DFT results

| crystal | symmetry | system | theory | remark | result |
|---|---|---|---|---|---|
| SiO2/4H-SiC stack with (0001) and (000-1) interfaces | - | added C atom (bonded to 1 C at 1.36 Å and 2 Si at 1.78 Å; 6.1 Å into the 4H-SiC from the interface at the C face (000-1) of 4H-SiC) at interstitial C (charge 0; spin moment 2 μB; 6.1 Å into the 4H-SiC from the interface at the C face (000-1) of 4H-SiC) in a stack | r2SCAN ΔSCF on HSE06 geometries | atoms' shifts narrowly missed their lab check; one small model of the interface; the mean of any spin-split line | C 1s binding energy shift with respect to the average in the interior of defect-free 4H-SiC -0.36 eV |
| Al(N(CH3)2)I2 adsorbed on Al-terminated θ-CuAl2(001) | - | - | optB88-vdW//rev-vdW-DF2 | the same calculation in rev-vdW-DF2 missed its lab check | binding energy to the surface (negative if bound) -2.51 eV; energy of formation from Al(s), CH4(g), NH3(g), HI(g) and H2(g) -3.10 eV |
| H/Si(100)-(2×1) at 1 ML coverage (one H on each dimerized Si) | - | band of the Si-H stretch of SiH bonded to three Si (3 modes per cell) at the reacting site before the step Si-H* + Si(nPr)Cl3 → Si-Si(nPr)Cl2* + HCl, cell area 1.2 nm² | PBEsol | not checked against measurements | infrared intensity per cell for polarization perpendicular to the surface 40 km/mol |
| H-covered Al(100) at a coverage of 18.9 H atoms/nm², starting from the clean surface | - | reaction H(g) → H(surface), 1.27 nm² surface cell | r2SCAN+rVV10 | this method missed its lab check | mean reaction energy between zero coverage and this coverage -2.38 eV |
| SiH3SiH2 adsorbed on Rh(111) precovered with 9.9 Si per nm² | - | 1.01 nm² cell | rev-vdW-DF2 | - | shortest bond between an Si atom of the adsorbate and an Si atom of the surface 2.35 Å; max. Si-H bond length (adsorbate) 1.50 Å; r(Si–Si) within the adsorbate 2.36 Å |
| amorphous InGaZnO4 generated with a cooling rate of 3 K/ps | - | O atom (bonded to 1 In, 1 Ga and 1 Zn; 3.51 Å from the defect) at interstitial H (charge -1; as H on metal; nearest metals Zn at 1.6 Å, Zn at 1.8 Å, Ga at 3.0 Å, Zn at 3.4 Å and Zn at 3.4 Å) | r2SCAN | not checked against measurements; a learned potential made the glass; usually not the lowest form at this charge; includes a lasting rearrangement of the glass; without the cell's charged background, about 0.2 eV higher per unit of positive charge; with the core hole its sign may differ | O 1s XPS binding energy shift (initial-state approximation) referenced to the mean of all O sites in the defect-free film 0.10 eV; defect-induced initial-state shift in the O 1s binding energy of the same atom 0.10 eV |
| the gas-phase dissociative ionization e⁻ + Ru(CO)4(PH3) → Ru(CO)3(PH3) + CO⁺ + 2 e⁻ | - | - | ωB97M-V//ωB97X-D3(BJ) | not checked against measurements | thermochemical onset at 0 K 15.54 eV |
| the reaction C2H2* + O* → CHC* + OH* on Mo(321) | - | - | rev-vdW-DF2 | this method missed its lab check | activation barrier from reactants adsorbed at infinite separation 1.38 eV |
| freestanding MoS2 monolayer with adsorbed SiHCl3 | - | coverage 0.72 × 10¹⁴ cm⁻², molecular state | r2SCAN+rVV10 | not checked against measurements | ΔE_ads (negative means binding) -0.36 eV |
| hydrogenated amorphous silicon nitride (SiN:H) with 20% H (modelled as Si44N62H26) | - | reaction Si-H + HBr → Si-Br + H2 of one molecule with one Si-H bond, mean over 3 typical bonds | r2SCAN+rVV10 | barely checked against measurements; the glass is a bond-switching model; probably about 0.2 eV too low, to judge by coupled cluster on molecules; many such bonds gave no path | transition state energy E_TS (referenced to the free gas and pristine glass) 1.65 eV; E_a (from the molecule's lowest state next to the bond) 0.77 eV |
| reaction Ti(N(CH3)2)2Cl2(g) + 11/3 Al(C2H5)3(g) → Al3Ti(s) + 2/3 AlCl3(g) + 2 CH3NCH2(g) + 11 C2H4(g) + 13/2 H2(g) | - | - | RPBE//rev-vdW-DF2 | this method missed its lab check, putting depositions too far uphill | electronic reaction energy ΔE_r 10.60 eV; ΔG_rxn (200 °C, each gas at 1 bar) -0.77 eV; ΔG_rxn (300 °C, each gas at 1 bar) -2.74 eV; ΔG_rxn (400 °C, each gas at 1 bar) -4.70 eV |
| hydroxylated (101) face of α-cristobalite SiO2 with 4.9 OH nm⁻² present as single silanols | - | band of the Si-O stretch of OH bonded to Si (mixed with the bend of OH bonded to Si; motion of the slab's own bonds; one mode per cell) at the reacting site before the step O-H* + SiMe3Cl → O-SiMe2Cl* + CH4, cell area 1.6 nm² | r2SCAN+rVV10 | - | avg. bond length (stretching bonds) 1.631 Å; Cartesian interatomic force constant along the bond 26.0 eV/Å²; participation of the named motion in the band 42 % |
| bixbyite indium oxide | - | lithium at the indium position (Li_In), 6-coordinate In site, mean In–O bond length 2.19 Å, spin-only moments 1 μB (charge +1) and 0 μB (charge 0) | HISS | the same atoms are lower as another defect | ΔQ in the one-dimensional configuration coordinate diagram (+1/0) 3.36 amu^½ Å; largest atomic displacement between the +1 and 0 charge states 0.37 Å |
| native copper oxide modeled as Cu2O(100) with 5.6 bridging OH nm⁻² | - | HfCl4 adsorbed on a full inhibitor layer of butylphosphonic acid (bound by BuPO3H2 + OH* → PC4H10O3* + H2O; 5.6 per nm²), 1.43 nm² slab cell, gas phase at 10 Pa | transition-state theory on optB88-vdW//r2SCAN+rVV10 | not checked against measurements; with estimated vibrations | log10 of the fractional coverage of physisorbed or chemisorbed intact molecules in equilibrium with the gas at 250 °C, not counting reactions -9.4 |
| Ga DB backed by three N atoms near the interface of Si3N4 with the polar faces of Al0.25Ga0.75N | - | 0.6 Å into the Al0.25Ga0.75N from interface 1, the metal face, (0001), of Al0.25Ga0.75N against Si3N4, total charge 0, reaction: Ga• + H2O → Ga-OH + H | r2SCAN+rVV10 | one path at one site in one model; the bonds that change differ from those named; a higher saddle may be missing; not checked against measurements | transition-state energy, E_TS, with the bare neutral dangling bond and H2O in the gas phase as the energy zero 0.33 eV |
| gas-phase reaction Si(NMe2)3(OEt) → SiH(NMe2)3 + MeCHO | - | - | transition-state theory on r2SCAN-D4//PBE0-D3(BJ) | not checked against measurements | log10 k_uni (s⁻¹) in the high-pressure limit at 200 °C -18.3; log10 k_uni (s⁻¹) in the high-pressure limit at 300 °C -12.9; log10 k_uni (s⁻¹) in the high-pressure limit at 400 °C -9.0 |
| isolated neutral Ti–Sn diatomic system | - | collision: head-on, energy: CM frame, electronic state: lowest found | scalar-relativistic PBE0 | not checked against measurements | r_min at 1 eV 2.038 Å; r_min at 3 eV 1.903 Å; r_min at 10 eV 1.670 Å; r_min at 30 eV 1.414 Å; r_min at 100 eV 1.117 Å; r_min at 300 eV 0.845 Å |
| Cu_Mo in free-standing monolayer 2H-MoTe2 | - | - | rev-vdW-DF2 | such values missed their lab check | E(+2/+1) - E_VBM -0.43 eV; E_CBM - E(+2/+1) 1.54 eV; (+2/+1) transition level referenced to vacuum -5.51 eV; E(+1/0) - E_VBM 0.07 eV; donor ionization energy (+1/0) 1.04 eV; (+1/0) transition level referenced to vacuum -5.01 eV |
| reaction RuH2(PF3)4(g) + 3/2 [Al(CH3)2Cl]2(g) + 1/2 H2(g) → RuAl(s) + 2 Al(CH3)3(g) + 4 PF3(g) + 3 HCl(g) | - | - | r2SCAN+rVV10//rev-vdW-DF2 | this method missed its lab check, putting depositions too far uphill | electronic reaction energy ΔE_r 7.63 eV; ΔG_rxn (200 °C, each gas at 1 bar) 2.77 eV; ΔG_rxn (300 °C, each gas at 1 bar) 1.85 eV; ΔG_rxn (400 °C, each gas at 1 bar) 0.94 eV |
| 5-layer stack of GaS in AbbA BccB CaaC AbbA BccB stacking | - | registry given bottom first, anions in caps | LDA | not checked against measurements | average electrostatic potential at the atoms of layer 2 relative to those of layer 1 (layers numbered from the bottom) -17.5 mV; average electrostatic potential at the atoms of layer 3 relative to those of layer 2 (layers numbered from the bottom) -22.8 mV; average electrostatic potential at the atoms of layer 4 relative to those of layer 3 (layers numbered from the bottom) -23.3 mV; average electrostatic potential at the atoms of layer 5 relative to those of layer 4 (layers numbered from the bottom) -28.5 mV |
| thermal atomic layer deposition of RhSi from RhF6, SiH4 and H2, in that order, on the silicon-terminated RhSi(011) surface (MnP structure, b < a < c) | - | doses: 10 Pa for 2 s then 100 Pa for 10 s then 100 Pa for 10 s, with 5 s purges | a mean-field microkinetic model on RPBE//rev-vdW-DF2 (worse than guessing on published processes) | this model missed its lab check; some by-products' volatility is assumed; saturation is unsure, as dense layers rebuild the surface; a dose's limit may be the assumed depth at some temperatures | ALD window start temperature (temperature scan 50 to 400 °C) 50 °C |
| O vacancy decorated with 2 F atoms near the amorphous Al2O3/amorphous InGaZnO4 interface | - | at a depth of 0.7 Å in amorphous InGaZnO4 from interface 2 | HISS | one site in one model; shallow levels aren't counted | q(E_F = E_VBM), a-InGaZnO4 2 e; charge state of lowest formation energy at the conduction band minimum of amorphous InGaZnO4 0.00 e |
| monoclinic ZrO2 (P21/c) alloyed with Ge at 12.5% of the metal sites | - | 0 GPa, Zr28Ge4O64 quasirandom supercell, single configuration | HSE06 | the monoclinic phase is strongly distorted | average low-frequency dielectric constant at constant strain 20.0; ε_min^S (static, smallest principal value) 16.3; middle principal static relative permittivity at fixed strain 20.7; maximum principal static dielectric constant, strain-clamped 22.9 |
| the gas-phase ion-pair formation e⁻ + Sn(OH)(acac) → Sn(OH)⁺ + acac⁻ + e⁻ | - | acac: acetylacetonato | r2SCAN-D4//ωB97X-D3(BJ) | not checked against measurements | thermochemical onset at 0 K 7.98 eV |
| clean tungsten (110) surface | - | (cyclopentadienyl)tris(dimethylamido)hafnium adsorbed on a full inhibitor layer of butyl(dimethylamino)dimethylsilane (bound by SiMe2(nBu)(NMe2) → SiC8H20N* + ½ H2; 2.0 per nm²), less one molecule per cell,, 1.48 nm² slab cell, gas phase at 10 Pa | transition-state theory on rev-vdW-DF2//r2SCAN+rVV10 | not checked against measurements; it binds more strongly between the inhibitors; rates may be too high at low temperature; with estimated vibrations | log10 of the fractional coverage of physisorbed or chemisorbed intact molecules in equilibrium with the gas at 250 °C, not counting reactions -8.3 |
| isolated neutral K–Xe diatomic system | - | lowest-energy electronic solution found | scalar-relativistic r2SCAN | - | HOMO energy at 0.25 Å -3.48 eV; HOMO energy at 0.3 Å -4.00 eV; HOMO energy at 0.35 Å -4.28 eV; HOMO energy at 0.4 Å -3.90 eV; HOMO energy at 0.45 Å -4.38 eV; HOMO energy at 0.5 Å -4.08 eV |
| amorphous In-Zn mixed oxide with a molar In-to-Zn ratio of 5:1 | - | O atom (bonded to 3 In and 1 Zn; 3.47 Å from the defect) at interstitial H (charge +1; as a hydroxyl; nearest metals Zn at 2.6 Å, In at 2.7 Å, Zn at 2.8 Å, In at 2.9 Å and In at 3.2 Å) | HSE06 on r2SCAN geometries | such values missed their lab check; a learned potential made the glass | NQCC C_Q for ¹⁷O -1.14 MHz |
| Ga2O3 (amorphous) | - | O atom (bonded to 3 Ga; 2.32 Å from the defect) at an O vacancy holding one H (charge +1; as H on metal; the missing O was bonded to 3 Ga; nearest metals Ga at 1.7 Å, Ga at 1.8 Å, Ga at 2.4 Å, Ga at 3.0 Å and Ga at 3.1 Å) | r2SCAN | such values missed their lab check; a learned potential made the glass; includes a lasting rearrangement of the glass | NQCC C_Q for ¹⁷O 4.33 MHz; η_Q 0.34 |
| ε-Cu3Sn | Pmmn | structure optimized with r2SCAN, axes chosen so that b > c > a | r2SCAN + Boltzmann transport with a constant relaxation time | this method missed its lab check on Hall coefficients for a constant mean free path | low-field ordinary Hall constant at 295 K for a field applied along the a direction (positive if hole-like) 0.170 ×10⁻¹⁰ m³/C; normal Hall coefficient at 295 K (low field along b, negative for n-type conduction) 0.505 ×10⁻¹⁰ m³/C; weak-field ordinary Hall constant at 295 K for a c-axis field (positive if hole-like) 1.16 ×10⁻¹⁰ m³/C; orientationally averaged weak-field ordinary Hall coefficient at 295 K 0.613 ×10⁻¹⁰ m³/C |
| β-Si3N4 | P63/m | C on Si's site next to interstitial H, net spin 0 μB at charge +1 and 1 μB at charge 0 | HSE06 | one charge is never the lowest (negative U); such values missed their lab check | reorganization energy in charge state +1, from the optimized geometry of charge state 0 1.20 eV; reorganization energy in charge state 0, from the optimized geometry of charge state +1 1.00 eV |
| bare Pt(111) | - | one impact of a neutral 6.8 eV Xe atom, incident at 45° from the normal, on a line that passes 1.17 Å from Pt at the top and 1.94 Å from Pt at the top, slab at 0 K | r2SCAN molecular dynamics | one trajectory, not a mean | residual kinetic energy of the retained atoms when the run ends at 400 fs 1.30 eV; final potential energy gain after 400 fs 1.05 eV; dissipated energy E_diss from damping that mimics the surrounding solid (end of run, 400 fs) 0.76 eV |
| reaction Mo(N(CH3)2)* → Mo(CH3NCH2)* + H* on Si-terminated hexagonal MoSi2(10-11) | - | - | rev-vdW-DF2 | this method puts whole depositions too far uphill | ΔE_r (each adsorbed species calculated separately) 0.17 eV |